Computed values

- Sn₂GeSiO₈ in #65: MACE-MPA-0 (machine-learned potential) Voigt–Reuss–Hill shear modulus 116.3 GPa, isotropic Young's modulus in the Voigt–Reuss–Hill (VRH) scheme 293.7 GPa
- germanium monosulfide in #225, lattice parameters set to GeSe values: PBEsol Voigt–Reuss–Hill shear modulus 40.66 GPa, isotropic Young's modulus in the Voigt–Reuss–Hill (VRH) scheme 92.77 GPa, elastic stiffness constant C11 117.3 GPa, elastic stiffness constant C12 5.94 GPa, elastic stiffness constant C44 32.88 GPa, Poisson's ratio (Hill) 0.141
- Mg3PAs in Pmm2: PBE+D3 Voigt–Reuss–Hill shear modulus 29.27 GPa, isotropic Young's modulus in the Voigt–Reuss–Hill (VRH) scheme 74.26 GPa
- Hg₂SeTe in #156: PBEsol (remark: doubtful) Voigt–Reuss–Hill shear modulus 12.66 GPa, isotropic Young's modulus in the Voigt–Reuss–Hill (VRH) scheme 34.76 GPa, elastic stiffness constant C11 62.43 GPa, elastic stiffness constant C12 40.73 GPa, elastic stiffness constant C13 31.41 GPa, elastic stiffness constant C33 76.88 GPa
- TaCo₂Al in #123: MACE-MPA-0 (machine-learned potential) (remark: doubtful: it relaxed to a cell whose proportions differ from the given one's by over 8%) Voigt–Reuss–Hill shear modulus 68.87 GPa, isotropic Young's modulus in the Voigt–Reuss–Hill (VRH) scheme 186.0 GPa, elastic stiffness constant C11 293.6 GPa, elastic stiffness constant C12 140.5 GPa, elastic stiffness constant C13 183.7 GPa, elastic stiffness constant C33 258.6 GPa
- Mn₂AgZn in #123: SevenNet-0 (machine-learned potential) (remark: doubtful: it relaxed to a cell whose proportions differ from the given one's by over 8%) Voigt–Reuss–Hill shear modulus 41.15 GPa, isotropic Young's modulus in the Voigt–Reuss–Hill (VRH) scheme 104.3 GPa, highest Γ-point phonon frequency of the simulation cell 222.9 cm^-1
- RuIr₃Si₈ in #65: PET-OMat-S (machine-learned potential) Voigt–Reuss–Hill shear modulus 46.51 GPa, isotropic Young's modulus in the Voigt–Reuss–Hill (VRH) scheme 128.6 GPa
- W₂VSi₆ in #12: PET-OMat-S (machine-learned potential) Voigt–Reuss–Hill shear modulus 149.6 GPa, isotropic Young's modulus in the Voigt–Reuss–Hill (VRH) scheme 358.6 GPa
- MgCdZn₂O₄ in #38: MACE-MPA-0+D3(BJ) (machine-learned potential) Voigt–Reuss–Hill shear modulus 23.69 GPa, isotropic Young's modulus in the Voigt–Reuss–Hill (VRH) scheme 65.96 GPa, Poisson's ratio (Hill) 0.392, polycrystalline P-wave velocity 5.156 km s⁻¹, S-wave velocity of the polycrystalline material 2.173 km s⁻¹, elastic Debye temperature θD 305.6 K
- HgZnSe₂ in #156: Stillinger-Weber (force field) Voigt–Reuss–Hill shear modulus 22.50 GPa, isotropic Young's modulus in the Voigt–Reuss–Hill (VRH) scheme 59.87 GPa, elastic stiffness constant C11 100.4 GPa, elastic stiffness constant C12 47.18 GPa, elastic stiffness constant C13 38.57 GPa, elastic stiffness constant C33 84.48 GPa
- BAlAs₂ in #115: PET-MAD-S 1.6 (machine-learned potential) Voigt–Reuss–Hill shear modulus 64.44 GPa, isotropic Young's modulus in the Voigt–Reuss–Hill (VRH) scheme 155.0 GPa, elastic stiffness constant C11 173.5 GPa, elastic stiffness constant C12 24.11 GPa, elastic stiffness constant C13 52.58 GPa, elastic stiffness constant C33 180.1 GPa
- CrMn3Ge4 in R3: PET-OMat-S (machine-learned potential) Voigt–Reuss–Hill shear modulus 84.54 GPa, isotropic Young's modulus in the Voigt–Reuss–Hill (VRH) scheme 205.5 GPa, elastic stiffness constant C11 230.0 GPa, elastic stiffness constant C12 60.92 GPa, elastic stiffness constant C13 66.36 GPa, elastic stiffness constant C33 236.7 GPa
- scandium phosphate in #82: revPBE+D3(BJ)-ATM Voigt–Reuss–Hill shear modulus 6.18 GPa, isotropic Young's modulus in the Voigt–Reuss–Hill (VRH) scheme 15.15 GPa, elastic stiffness constant C11 24.57 GPa, elastic stiffness constant C12 -7.80 GPa, elastic stiffness constant C13 6.90 GPa
- wurtzite silicon carbide: PBE Voigt–Reuss–Hill shear modulus 182.9 GPa, isotropic Young's modulus in the Voigt–Reuss–Hill (VRH) scheme 427.4 GPa, energy difference ΔE with respect to the R3̄m phase -321.3 meV atom⁻¹, Poisson's ratio (Hill) 0.168, theoretical Vickers hardness (Hv, empirical model) 27.62 GPa [observed: SiC (phase not stated): shear modulus = 181 GPa (ceramic, 99.99% pure), Young's modulus = 420 GPa (ceramic), Poisson's ratio = 0.17 (ceramic grade SiC-1), Vickers hardness = 2600 kgf/mm², or 25.5 GPa]
- YSc₄AlN₆ in #5: SevenNet-l3i5 (machine-learned potential) Voigt–Reuss–Hill shear modulus 124.7 GPa, isotropic Young's modulus in the Voigt–Reuss–Hill (VRH) scheme 309.1 GPa
- Sc2ReO5 in P4/n: r²SCAN+D3(BJ) (remark: doubtful: the cell is unstable against strain in DFT) Voigt–Reuss–Hill shear modulus 46.44 GPa, isotropic Young's modulus in the Voigt–Reuss–Hill (VRH) scheme 127.5 GPa, elastic stiffness constant C11 288.2 GPa, elastic stiffness constant C12 149.0 GPa, elastic stiffness constant C13 88.19 GPa, elastic stiffness constant C33 279.1 GPa
- aluminum niobate in #4: SevenNet-0 (machine-learned potential) Voigt–Reuss–Hill shear modulus 40.49 GPa, isotropic Young's modulus in the Voigt–Reuss–Hill (VRH) scheme 104.9 GPa, Poisson's ratio (Hill) 0.296, polycrystalline P-wave velocity 5.726 km s⁻¹, S-wave velocity of the polycrystalline material 3.085 km s⁻¹, elastic Debye temperature θD 448.3 K
- Mo₂TiN₃ in #187: PET-OMat-S (machine-learned potential) Voigt–Reuss–Hill shear modulus 175.7 GPa, isotropic Young's modulus in the Voigt–Reuss–Hill (VRH) scheme 444.4 GPa, elastic stiffness constant C11 543.9 GPa, elastic stiffness constant C12 180.6 GPa, elastic stiffness constant C13 189.6 GPa, elastic stiffness constant C33 628.4 GPa
- Ga2PAs in Pmn21: PET-OMat-S (machine-learned potential) Voigt–Reuss–Hill shear modulus 43.40 GPa, isotropic Young's modulus in the Voigt–Reuss–Hill (VRH) scheme 106.9 GPa, Poisson's ratio (Hill) 0.232, theoretical Vickers hardness (Hv, empirical model) 6.553 GPa, polycrystalline P-wave velocity 5.213 km s⁻¹, S-wave velocity of the polycrystalline material 3.080 km s⁻¹
- CaMgGe in #216: LDA Voigt–Reuss–Hill shear modulus 33.31 GPa, isotropic Young's modulus in the Voigt–Reuss–Hill (VRH) scheme 81.30 GPa, elastic stiffness constant C11 105.4 GPa, elastic stiffness constant C12 20.02 GPa, elastic stiffness constant C44 28.20 GPa
- Ca₂AgSn in #38: PET-OMAD-S (machine-learned potential) Voigt–Reuss–Hill shear modulus 19.76 GPa, isotropic Young's modulus in the Voigt–Reuss–Hill (VRH) scheme 50.29 GPa
- TiN in Fm-3m, on the lattice of ScN: PET-OMat-S (machine-learned potential) Voigt–Reuss–Hill shear modulus 88.82 GPa, isotropic Young's modulus in the Voigt–Reuss–Hill (VRH) scheme 217.8 GPa, elastic stiffness constant C11 197.3 GPa, elastic stiffness constant C12 100.1 GPa, elastic stiffness constant C44 132.9 GPa, Poisson's ratio (Hill) 0.226 [observed: unstrained TiN (Fm-3m): shear modulus = 210 GPa (polycrystal, 298 K), Young's modulus = 350 GPa, Poisson's ratio = 0.19 (polycrystal, 298 K); unstrained TiN (cubic, Fm-3m): C11 = 631 GPa, C12 = 165 GPa, C44 = 163 GPa]
- Rb₄TiSe₄ in #215: PBEsol Voigt–Reuss–Hill shear modulus 7.56 GPa, isotropic Young's modulus in the Voigt–Reuss–Hill (VRH) scheme 19.47 GPa, elastic stiffness constant C11 30.56 GPa, elastic stiffness constant C12 7.67 GPa, elastic stiffness constant C44 5.69 GPa
- SnGe₂SiO₈ in #5: MACE-MPA-0 (machine-learned potential) Voigt–Reuss–Hill shear modulus 22.22 GPa, isotropic Young's modulus in the Voigt–Reuss–Hill (VRH) scheme 45.81 GPa, Poisson's ratio (Hill) 0.031, polycrystalline P-wave velocity 3.655 km s⁻¹, S-wave velocity of the polycrystalline material 2.543 km s⁻¹, elastic Debye temperature θD 320.6 K